Computed values

Formula, Space group, Functional, Result
Y4NiCu3, Pmm2, r2SCAN meta-GGA, average QTAIM atomic volume of Y 17.5 Å3; average QTAIM atomic volume of Ni 24.7 Å3; average QTAIM atomic volume of Cu 24.7 Å3
Mg8IrAu2, C2/m, r2SCAN meta-GGA, average QTAIM atomic volume of Mg 7.1 Å3; average QTAIM atomic volume of Ir 57.0 Å3; average QTAIM atomic volume of Au 47.2 Å3
C8H8N2OS, P-1, r²SCAN+rVV10, average QTAIM atomic volume of C 9.1 Å3; average QTAIM atomic volume of H 5.3 Å3; average QTAIM atomic volume of O 13.0 Å3; average QTAIM atomic volume of N 13.6 Å3; average QTAIM atomic volume of S 31.8 Å3
Y5PdSb2, Pnma, r²SCAN+rVV10, average QTAIM atomic volume of Y 19.2 Å3; average QTAIM atomic volume of Pd 37.9 Å3; average QTAIM atomic volume of Sb 41.4 Å3